DFT results

According to rev-vdW-DF2, WHfS3Se in P3m1 has a ρ of 7.202 g cm⁻³, a mean nearest-neighbour distance of 2.503 Å, a cell parameter a of 3.456 Å, a lattice parameter c of 11.98 Å and a mean distance d_avg of the 6 nearest atoms from the Hf site of 2.513 Å.

At the DFT-LDA level, ZrTaSiN in R3m shows a ρ of 9.247 g cm⁻³, a mean nearest-neighbour distance of 2.294 Å, a cell parameter a of 3.232 Å, a lattice parameter c of 18.72 Å and a mean distance d_avg of the 3 nearest atoms from the Ta site of 2.148 Å.

According to DFT (r2SCAN), Sc3InN4 in C2/c has a ρ of 5.388 g cm⁻³, a mean nearest-neighbour distance of 2.232 Å, a cell parameter a of 11.12 Å, a unit cell dimension b of 6.440 Å, a lattice parameter c of 5.580 Å and a ∠(a, c) of the conventional cell of 109.4 deg.

According to DFT (PBEsol), Ga5P4Sb in I-4 has a ρ of 4.588 g cm⁻³, a mean nearest-neighbour distance of 2.381 Å, a cell parameter a of 8.790 Å, a lattice parameter c of 5.568 Å and a mean distance d_avg of the 4 nearest atoms from the Ga site of 2.413 Å.

At the DFT (PBE) level, CuAu-ordered In0.5Ga0.5Sb shows a ρ of 5.342 g cm⁻³, a mean nearest-neighbour distance of 2.755 Å, a cell parameter a of 4.546 Å, a lattice parameter c of 6.437 Å and a mean distance d_avg of the 4 nearest atoms from the Sb site of 2.787 Å.

At the r2SCAN+rVV10 level, ordered Cd0.5Zn0.5O in P4/mmm shows a ρ of 7.297 g cm⁻³, a mean nearest-neighbour distance of 2.103 Å, a cell parameter a of 3.942 Å, a lattice parameter c of 3.073 Å and a mean distance d_avg of the 4 nearest atoms from the Zn site of 1.971 Å.

According to rVV10, NbSnTe4 in P3m1 has a ρ of 6.370 g cm⁻³, a mean nearest-neighbour distance of 2.933 Å, a cell parameter a of 3.967 Å, a lattice parameter c of 13.81 Å and a mean distance d_avg of the 6 nearest atoms from the Nb site of 2.887 Å.

According to DFT (PBE), anatase-type SnO2 in I41/amd has a ρ of 5.863 g cm⁻³, a cell parameter a of 4.056 Å and a mean distance d_avg of the 6 nearest atoms from the Sn site of 2.092 Å. As measured, SnO2 (P42/mnm) has a density of 7 g/cm³ (288 to 298 K).